crystal & case & theory & remark & total electron-impact ionization cross section at 8 eV [Å²] & total electron-impact ionization cross section at 10 eV [Å²] & total electron-impact ionization cross section at 12 eV [Å²] & total electron-impact ionization cross section at 15 eV [Å²] & total electron-impact ionization cross section at 20 eV [Å²] & total electron-impact ionization cross section at 30 eV [Å²] \\
\hline
gaseous CoCp(CO)(PH3) & name: carbonyl(cyclopentadienyl)(phosphine)cobalt & binary-encounter-Bethe (BEB) theory on G0W0 levels//ωB97X-D3(BJ) & not checked against measurements & 0.303 & 1.08 & 2.14 & 4.29 & 9.10 & 16.4 \\
gaseous BMe2(NH3) & name: amminedimethylboron & binary-encounter-Bethe (BEB) theory on G0W0 levels//ωB97X-D3(BJ) & not checked against measurements & 0.819 & 1.35 & 1.95 & 3.50 & 6.26 & 10.2 \\
gaseous Ca(OH) & name: hydroxocalcium & binary-encounter-Bethe (BEB) theory on G0W0 levels//ωB97X-D3(BJ) & not checked against measurements & 1.48 & 2.42 & 3.34 & 4.39 & 5.59 & 6.62 \\
gaseous SiCl2(PMe3) & name: dichloro(trimethylphosphine)silicon & binary-encounter-Bethe (BEB) theory on G0W0 levels//ωB97X-D3(BJ) & not checked against measurements & 0.0235 & 0.686 & 1.87 & 4.87 & 10.6 & 18.3 \\
gaseous Te(NH2)(NEt2) & name: amido(diethylamido)tellurium & binary-encounter-Bethe (BEB) theory on G0W0 levels//ωB97X-D3(BJ) & not checked against measurements & 0.0490 & 0.983 & 2.23 & 4.83 & 9.84 & 16.8 \\
gaseous Y(iPr-fmd)3 & name: tris(N,N'-diisopropylformamidinato)yttrium & binary-encounter-Bethe (BEB) theory on Hartree-Fock orbitals with an ωB97M-V threshold & not checked against measurements & 0.350 & 1.51 & 2.98 & 8.48 & 23.0 & 45.2 \\
gaseous P(OH)2 & name: dihydroxophosphorus & binary-encounter-Bethe (BEB) theory on G0W0 levels//ωB97X-D3(BJ) & not checked against measurements & 0.0375 & 0.292 & 0.550 & 1.23 & 2.68 & 4.90 \\
gaseous WCl(NH2) & name: amidochlorotungsten & binary-encounter-Bethe (BEB) theory on G0W0 levels//ωB97X-D3(BJ) & not checked against measurements; a ground state's spin is unsure & 0.0261 & 0.602 & 1.55 & 3.64 & 6.64 & 10.2 \\
gaseous LaCp2(SiH3) & name: bis(cyclopentadienyl)(silyl)lanthanum & binary-encounter-Bethe (BEB) theory on Hartree-Fock orbitals with an ωB97M-V threshold & not checked against measurements & 0.268 & 1.94 & 4.31 & 8.07 & 14.8 & 24.0 \\
gaseous Al(vinyl)2 & name: divinylaluminium & binary-encounter-Bethe (BEB) theory on G0W0 levels//ωB97X-D3(BJ) & not checked against measurements & 0.0838 & 0.485 & 1.51 & 3.43 & 6.68 & 11.0 \\
gaseous BMe(OtBu) & name: (tert-butoxo)(methyl)boron & binary-encounter-Bethe (BEB) theory on G0W0 levels//ωB97X-D3(BJ) & not checked against measurements & 0.112 & 0.404 & 0.719 & 2.19 & 6.28 & 12.3 \\
gaseous SiH & name: silylidyne radical & binary-encounter-Bethe (BEB) theory on G0W0 levels//ωB97X-D3(BJ) & not checked against measurements & 0.00403 & 0.406 & 1.05 & 1.97 & 3.19 & 4.45 \\
gaseous Hf(NEtMe) & name: (ethylmethylamido)hafnium & binary-encounter-Bethe (BEB) theory on G0W0 levels//ωB97X-D3(BJ) & not checked against measurements & 1.50 & 3.23 & 4.77 & 7.04 & 10.8 & 15.5 \\
gaseous Si(NH2)(NMe2)2 & name: amidobis(dimethylamido)silicon & binary-encounter-Bethe (BEB) theory on G0W0 levels//ωB97X-D3(BJ) & not checked against measurements & 0.258 & 1.00 & 2.12 & 4.40 & 9.57 & 17.0 \\
gaseous Rh(allyl)3 & name: tris(allyl)rhodium & binary-encounter-Bethe (BEB) theory on G0W0 levels//ωB97X-D3(BJ) & not checked against measurements & 0.0835 & 1.42 & 3.39 & 7.21 & 14.3 & 24.1 \\
gaseous Mo(CO)(PH3) & name: carbonyl(phosphine)molybdenum & binary-encounter-Bethe (BEB) theory on G0W0 levels//ωB97X-D3(BJ) & not checked against measurements; a ground state's spin is unsure & 0.909 & 2.45 & 3.82 & 6.09 & 9.69 & 14.0 \\